DFT results

InKTe [Cmcm] by HSEsol → volume per atom 35.5 Å³/atom